Computed values

When Rh2FeSb [I4/mmm] is calculated with DFT-PBE, the net magnetic moment μ is 0.85 μB per atom. Experiment gives Rh2FeSb (phase not stated) a saturation moment per atom of 0.7 μB (77 K, in 7 kOe).

When rhombohedral VTiO3 [R3c, No. 161] is calculated with r2SCAN+rVV10, the net magnetic moment μ is 0.00 μB per atom.

We ran DFT-r2SCAN on CsLiFe2O4 [Pma2] and found that its net magnetic moment μ is 0.00 μB per atom.

When orthorhombic TaUKO6 [Cmme, No. 67] is calculated with DFT-r2SCAN, the net magnetic moment μ is 0.00 μB per atom.

When orthorhombic ZnMn3Ba2As4 [C222, No. 21] is calculated with DFT-r2SCAN, the net magnetic moment μ is 0.50 μB per atom.

We ran DFT-r2SCAN on orthorhombic Ir2PaLu [Pmmn, No. 59] and found that its net magnetic moment μ is 0.00 μB per atom.

We ran r2SCAN+U on orthorhombic CuCsO2 [Cmcm, No. 63] and found that its net magnetic moment μ is 0.00 μB per atom.

We ran DFT-PBE on tetragonal SnRb4O4 [P-421c, No. 114] and found that its net magnetic moment μ is 0.00 μB per atom.

We ran DFT-r2SCAN on rhombohedral Tl3AsTe3 [R3m, No. 160] and found that its net magnetic moment μ is 0.00 μB per atom.

We ran DFT-PBE on cubic Au3Y [Pm-3m, No. 221] and found that its net magnetic moment μ is 0.00 μB per atom.

We ran DFT-r2SCAN on K5AgBi2 [P63/mmc] and found that its net magnetic moment μ is 0.00 μB per atom.

We ran r2SCAN+U on monoclinic MoUCa2O6 [P21/c, No. 14] and found that its net magnetic moment μ is 0.40 μB per atom.

We ran DFT-HSE06 on Ho2(BF4)3F3 [P63/mmc] (remark: 4f moments left out) and found that its net magnetic moment μ is 0.00 μB per atom.

When trigonal Mg2BaP2 [P-3m1, No. 164] is calculated with LAK, the net magnetic moment μ is 0.00 μB per atom.

When tetragonal Ti2KF6 [P4/nmm, No. 129] is calculated with r2SCAN+U, the net magnetic moment μ is 0.33 μB per atom.

We ran r2SCAN+rVV10 on hexagonal BiCsS2 [P63/mmc, No. 194] and found that its net magnetic moment μ is 0.00 μB per atom.

We ran DFT-r2SCAN on SiO2 [I4/mcm] and found that its net magnetic moment μ is 0.00 μB per atom.

We ran DFT-r2SCAN on hexagonal AlTiHf [P63/mmc, No. 194] and found that its net magnetic moment μ is 0.00 μB per atom.

When RbAg2NbS4 [Pma2] is calculated with r2SCAN+rVV10, the net magnetic moment μ is 0.00 μB per atom.

We ran r2SCAN+rVV10 on trigonal Mn2MgAs2 [P-3m1, No. 164] and found that its net magnetic moment μ is 0.00 μB per atom.

When cubic TlPtMgLu [F-43m, No. 216] is calculated with r2SCAN+rVV10, the net magnetic moment μ is 0.00 μB per atom.

We ran r2SCAN+U on Co3O4 [I222] and found that its net magnetic moment μ is 0.00 μB per atom.

We ran r2SCAN+rVV10 on rhombohedral YScO6H6 [R-3, No. 148] and found that its net magnetic moment μ is 0.00 μB per atom.

When colquiriite-type AlSrLiF6 is calculated with DFT-r2SCAN, the net magnetic moment μ is 0.00 μB per atom.

When monoclinic Lu6Sr2O11 [C2/m, No. 12] is calculated with DFT-HSE06, the net magnetic moment μ is 0.00 μB per atom.

When tetragonal NiLaPO [P4/nmm, No. 129] is calculated with r2SCAN+rVV10, the net magnetic moment μ is 0.00 μB per atom.

We ran DFT-r2SCAN on AcCuS2 [P21/c] and found that its net magnetic moment μ is 0.00 μB per atom.

We ran r2SCAN+rVV10 on orthorhombic RbOCN [Ama2, No. 40] and found that its net magnetic moment μ is 0.00 μB per atom.

We ran r2SCAN+U on rhombohedral TcMnO3 [R3, No. 146] and found that its net magnetic moment μ is 1.60 μB per atom.

When monoclinic CrAu2F7 [C2/m, No. 12] is calculated with r2SCAN+U, the net magnetic moment μ is 0.00 μB per atom.

We ran DFT-HSE06 on RbCa2Nb3O10 [P4/mmm] and found that its net magnetic moment μ is 0.00 μB per atom.

We ran DFT-r2SCAN on orthorhombic AuCuGd [Imm2, No. 44] and found that its net magnetic moment μ is 0.00 μB per atom.